Calculated properties

rSCAN predicts that NaMoS3 (Pm-3m) (at 3 GPa) has a mean atomic volume of 20.4 Å3/atom.